{"formula": "NbSi2", "sg": "P6222", "case": "B migration by the interstitial mechanism, in the fastest direction, within the (001) plane", "xc": "r2SCAN+rVV10 + harmonic transition-state theory on rescaled r2SCAN geometries and vibrations", "remark": "not checked against measurements", "log₁₀[D(100 °C)/(m² s⁻¹)]": -36.0, "log₁₀[D(400 °C)/(m² s⁻¹)]": -22.5, "log₁₀[D(800 °C)/(m² s⁻¹)]": -16.2, "apparent activation energy of the diffusion coefficient at 400 °C [eV]": 2.25, "base-10 logarithm of the Arrhenius prefactor for diffusion in m²/s at 400 °C": -5.7}
{"formula": "gaseous Fe(CO)4(NMe3)⁺", "case": "doublet, cation of: tetracarbonyl(trimethylamine)iron", "xc": "ωB97X-D3(BJ)", "highest Hirshfeld spin population among the CO ligands": 0.03, "Hirshfeld unpaired-spin population on trimethylamine": 0.02}
{"formula": "alpha-alumina", "case": "pair made of a magnesium atom occupying an aluminum lattice site and a gallium atom occupying an aluminum lattice site (Mg_Al–Ga_Al), charge +2, spin 3/2, about C1 symmetry, nucleus: O with 3 Al at 1.90 to 1.99 Å, 2.69 Å from the atom with the most spin, the higher in isotropic coupling's size of 2 such", "xc": "r2SCAN on HSE06 geometries", "remark": "in a test radical the isotropic part was over 25% off the all-electron value", "¹⁷O isotropic hyperfine coupling constant [MHz]": -31.7, "anisotropic ¹⁷O hyperfine coupling constant b (A∥ = a + 2b) [MHz]": -36.4}
{"formula": "Sn replacing Al at the coincident-site interface formed by Al-terminated θ-CuAl₂(001) and TiN(001)", "case": "1 solute per 0.72 nm², 1:4 surface unit cell match, twist angle 0°, TiN strain 0.3% and 0.3%", "xc": "r2SCAN meta-GGA", "remark": "not checked against measurements; an idealized interface, with no sites tried inside the TiN; the solute relaxes over 1 Å off that site", "lowest segregation energy, referenced to a substitutional site in bulk CuAl₂ (negative values favour segregation) [eV]": 0.16}
{"formula": "O vacancy near the interface of a Hf₀.₅Zr₀.₅O₂ and SiO₂ bilayer on Si(001), Hf₀.₅Zr₀.₅O₂ outermost", "case": "interface no. 4, lower (001) face of Si/amorphous SiO₂, 2.6 Å from the interface into the SiO₂, site coordinated by 2 Si", "xc": "HSE06 hybrid DFT", "remark": "one site in one model", "total spin magnetisation in charge state 0 [Bohr magnetons]": 0.00, "shortest Si···Si separation across the vacancy, charge state 0 [angstrom]": 5.31}
{"formula": "pristine Al(111) surface", "case": "etch step CH3Cl(g) → CH3 (on 1 Al) + Cl (on 1 Al) (CH3Cl breaking its C-Cl bond), surface unit cell of 1.10 nm²", "xc": "transition-state theory on RPBE//r2SCAN+rVV10", "remark": "not checked against measurements", "log10 of the reaction rate per free site (s⁻¹) from the gas at 1 Torr and 25 °C": -9.3, "log10 of the reaction rate per free site (s⁻¹) from the gas at 1 Torr and 250 °C": -3.6, "log10 of the reaction rate per free site (s⁻¹) from the gas at 1 Torr and 600 °C": -0.3}
{"formula": "clean (101) face of TiO₂ in the anatase structure", "case": "Si atom (bonded to 2 N and 2 C) of intact adsorbed SiMe2(NMe2)2, adsorbed at an areal density of 0.86/nm²", "xc": "PBEsol ΔSCF on r2SCAN+rVV10 geometries", "remark": "not checked against measurements", "silicon 2p3/2 binding energy minus that of silicon bonded to 2 nitrogen and 2 carbon atoms in gaseous SiMe2(NMe2)2 [eV]": 0.98}
{"formula": "first transition state in the aqueous oxidation of the Si-Si bond of Si(OH)2-Si on an edge of a ten-atom cage cut from silicon and capped with H, as on a (100) face (a cluster model of silicon) by H2O2 with HCl", "case": "3 further explicit waters, etchant at 1 mol/L, its parts already together, multistep oxidation; at this point: Si-O forms and H transfer", "xc": "B3LYP-D4/C-PCM", "interatomic distance r(Si-Si) for the bond to the departing group [angstrom]": 2.365, "unsigned wavenumber of the imaginary mode [cm⁻¹]": 498, "forming Si–O bond distance [angstrom]": 1.937, "angle θ between the incipient bond and the bond to the leaving group (LG) [degrees]": 88}
{"formula": "one Ta atom on free-standing pristine monolayer 1H-WSe2, at 4% biaxial tension", "xc": "r2SCAN+rVV10", "remark": "this method missed its lab check", "E_sheet + E_free atom − E_sheet+atom at the most stable site [eV]": 6.07, "adsorption energy at the most stable site relative to bulk Ta, negative if more stable than the bulk [eV]": 2.23}
{"formula": "α-quartz GeO2", "sg": "P3121", "case": "F on O's site next to a vacancy of Ge, charge 0, spin 1/2, about C1 symmetry, nucleus: Ge with 4 O at 1.74 to 1.77 Å, 1.77 Å from the atom with the most spin", "xc": "PBEsol on HSE06 geometries", "⁷³Ge NQCC (eQV_zz/h) [MHz]": 10.1, "Voronoi atomic spin population ρ [electrons]": -0.005}
{"formula": "gaseous NiMe2(tmeda)", "case": "name: dimethyl(tetramethylethylenediamine)nickel", "xc": "ωB97M-V//ωB97X-D3(BJ)", "remark": "not checked against measurements", "IE_v [eV]": 5.83, "IP_ad [eV]": 5.74, "adiabatic electron affinity (anion is a weakly bound complex of fragments) [eV]": 0.19, "VDE of the anion (dissociated into weakly bound fragments) [eV]": 1.88}
{"formula": "clean (010) face of orthorhombic NiSi (Pnma, shortest axis b)", "case": "C atom (bonded to H and 2 C, and to Ni of the surface) of intact adsorbed Ru(EtCp)2, adsorbed at an areal density of 0.44/nm²", "xc": "PBEsol ΔSCF on r2SCAN+rVV10 geometries", "remark": "its lab check passed, but had no case like this; the thin slab distorts; the surface is metastable, as it has a lower form; partly dissociated, with a bond stretched by over 18%", "C 1s core-level binding energy (CLBE, Fermi-level reference, aligned to one measured peak) [eV]": 284.23}